DFT results

DFT (r2SCAN) predicts that Zr3ZnP (Cmcm) (remark: doubtful: it relaxed to a cell whose proportions differ from the given one's by over 8%) has a density of electronic states g(E) within roughly 0.2 eV on either side of the Fermi level of 0.795 states/eV per atom, a modulus of rigidity (Hill average) of 45.24 GPa, an E_VRH of 119.6 GPa, a Poisson's ratio from the Hill-averaged bulk and shear moduli of 0.322, a longitudinal acoustic velocity (polycrystalline average) of 5.317 km s⁻¹ and a transverse acoustic velocity vT in polycrystalline form of 2.725 km s⁻¹.